* InGaZnO4 in the amorphous state, O atom (bonded to 1 In and 2 Ga; 2.55 Å from the defect) at interstitial H (charge -1; as H on metal; nearest metals Ga at 1.6 Å, Zn at 1.8 Å, Ga at 2.9 Å, In at 3.0 Å and Ga at 3.2 Å): LAK on r2SCAN geometries (remark: such values missed their lab check; a learned potential made the glass; usually not the lowest form at this charge) ¹⁷O QCC (C_Q) 5.17 MHz
* amorphous GaZnO_x (Ga/Zn = 2/1), O atom (bonded to 3 Ga at 1.84 to 1.95 Å), pristine structure from quench run 1: r²SCAN (remark: such values missed their lab check; a learned potential made the glass) ¹⁷O QCC (C_Q) 4.93 MHz, ηQ 0.43
* amorphous In-Ga-Zn oxide (In:Ga:Zn = 3:1:1), O atom (bonded to 3 In; 3.59 Å from the defect) at an O vacancy (charge 0; the missing O was bonded to 1 In and 2 Ga; nearest metals Ga at 1.6 Å, In at 1.7 Å, Ga at 2.4 Å, Zn at 2.6 Å and In at 3.4 Å): LAK on r2SCAN geometries (remark: such values missed their lab check; a learned potential made the glass) ¹⁷O QCC (C_Q) 2.82 MHz
* amorphous InGaO_x (In/Ga = 1/1), O atom (bonded to 1 In and 2 Ga; 3.89 Å from the defect) at interstitial H (charge -1; as a hydroxyl; nearest metals In at 2.6 Å, In at 2.7 Å, Ga at 2.8 Å, In at 2.8 Å and In at 3.0 Å): LAK on r2SCAN geometries (remark: such values missed their lab check; a learned potential made the glass; the structure isn't a minimum in HSE06; metals trap two of the electrons, and in HSE06 such forms are almost never as stable as charge +1; includes a lasting rearrangement of the glass) ¹⁷O QCC (C_Q) 4.59 MHz
* amorphous 2:2:1 indium-gallium-zinc oxide, O atom (bonded to 1 In and 2 Ga; 3.85 Å from the defect) at interstitial H (charge +1; as a hydroxyl; nearest metals Ga at 2.2 Å, Ga at 2.5 Å, Ga at 2.7 Å, In at 2.8 Å and Ga at 3.3 Å): r²SCAN (remark: such values missed their lab check; a learned potential made the glass) ¹⁷O QCC (C_Q) 5.37 MHz, ηQ 0.43
* amorphous 2:1:2 indium-gallium-zinc oxide, O atom (bonded to 2 Ga and 1 Zn; 2.41 Å from the defect) at interstitial H (charge -1; as H on metal; nearest metals Zn at 1.6 Å, Zn at 1.7 Å, Ga at 2.8 Å, Zn at 3.3 Å and Ga at 3.3 Å): r²SCAN (remark: such values missed their lab check; a learned potential made the glass; usually not the lowest form at this charge; the sign means little, as η is near 1) ¹⁷O QCC (C_Q) -4.62 MHz, ηQ 0.98
* amorphous Ga-Zn oxide (Ga:Zn = 1:1), O atom (bonded to 1 Ga and 2 Zn; to 2 Ga and 1 Zn without the defect; 1.66 Å from the defect) at an O vacancy (charge +2; the missing O was bonded to 1 Ga and 2 Zn; nearest metals Ga at 1.8 Å, Zn at 2.1 Å, Zn at 2.2 Å, Ga at 3.2 Å and Zn at 3.5 Å): HSE06 on r2SCAN geometries (remark: such values missed their lab check; a learned potential made the glass) ¹⁷O QCC (C_Q) 5.41 MHz
* amorphous InGaO_x (In/Ga = 2/1), O atom (bonded to 3 In and 1 Ga; 3.30 Å from the defect) at interstitial H (charge -1; as a hydroxyl; nearest metals Ga at 2.4 Å, In at 2.4 Å, Ga at 2.4 Å, In at 2.7 Å and Ga at 2.7 Å): r²SCAN (remark: such values missed their lab check; a learned potential made the glass; the structure isn't a minimum in HSE06; metals trap two of the electrons, and in HSE06 such forms are almost never as stable as charge +1) ¹⁷O QCC (C_Q) 3.33 MHz, ηQ 0.41
* amorphous InZnO_x (In/Zn = 1/3), O atom (bonded to 1 In and 3 Zn; 3.83 Å from the defect) at interstitial H (charge +1; as a hydroxyl; nearest metals Zn at 2.2 Å, Zn at 2.3 Å, In at 2.7 Å, In at 2.8 Å and Zn at 2.9 Å): r²SCAN (remark: such values missed their lab check; a learned potential made the glass) ¹⁷O QCC (C_Q) 2.51 MHz, ηQ 0.73
* amorphous 1:4:1 indium-gallium-zinc oxide, O atom (bonded to 2 Ga and 1 Zn at 1.81 to 1.89 Å), pristine structure from quench run 1: r2SCAN with semicore states (remark: such values missed their lab check; a learned potential made the glass) ¹⁷O QCC (C_Q) 5.77 MHz
* amorphous 1:1:2 indium-gallium-zinc oxide, O atom (bonded to 2 In and 1 Zn at 1.90 to 2.21 Å), pristine structure from quench run 1: LAK on r2SCAN geometries (remark: such values missed their lab check; a learned potential made the glass) ¹⁷O QCC (C_Q) 3.88 MHz
* amorphous 1:3:2 indium-gallium-zinc oxide, O atom (bonded to 1 In and 2 Ga; 2.98 Å from the defect) at an O vacancy holding one H (charge -1; as H on metal; the missing O was bonded to 1 Ga and 3 Zn; nearest metals Ga at 1.6 Å, Zn at 1.6 Å, Ga at 2.0 Å, Ga at 3.2 Å and Ga at 3.3 Å): HSE06 on r2SCAN geometries (remark: such values missed their lab check; a learned potential made the glass; it may ionize in a larger cell; metals trap two of the electrons, and in HSE06 such forms are almost never as stable as charge +1) ¹⁷O QCC (C_Q) 5.28 MHz
* amorphous InZnO_x (In/Zn = 5/1), O atom (bonded to 3 In and 1 Zn; 3.83 Å from the defect) at interstitial H (charge +1; as a hydroxyl; nearest metals In at 2.6 Å, In at 2.7 Å, In at 2.9 Å, In at 3.0 Å and In at 3.2 Å): HSE06 on r2SCAN geometries (remark: such values missed their lab check; a learned potential made the glass) ¹⁷O QCC (C_Q) 2.48 MHz
* amorphous InZnO_x (In/Zn = 1/1), O atom (bonded to 2 In and 2 Zn; 3.55 Å from the defect) at an O vacancy (charge 0; the missing O was bonded to 4 In; nearest metals In at 1.9 Å, In at 2.1 Å, In at 2.2 Å, In at 2.4 Å and Zn at 3.5 Å): HSE06 on r2SCAN geometries (remark: such values missed their lab check; a learned potential made the glass; it may ionize in a larger cell) ¹⁷O QCC (C_Q) -4.32 MHz
* amorphous In-Ga-Zn oxide (In:Ga:Zn = 3:1:2), O atom (bonded to 2 In, 1 Ga and 1 Zn; 2.93 Å from the defect) at an O vacancy holding one H (charge +1; as H on metal; the missing O was bonded to 3 In; nearest metals In at 2.1 Å, In at 2.2 Å, In at 2.6 Å, Zn at 3.3 Å and Zn at 3.5 Å): HSE06 on r2SCAN geometries (remark: such values missed their lab check; a learned potential made the glass) ¹⁷O QCC (C_Q) -2.05 MHz
* amorphous InGaO_x (In/Ga = 3/1), O atom (bonded to 4 In; 2.97 Å from the defect) at an O vacancy holding one H (charge +1; as H on metal; the missing O was bonded to 2 In and 2 Ga; nearest metals Ga at 2.0 Å, In at 2.1 Å, Ga at 2.3 Å, In at 2.7 Å and Ga at 3.3 Å): r²SCAN (remark: such values missed their lab check; a learned potential made the glass) ¹⁷O QCC (C_Q) -1.39 MHz, ηQ 0.89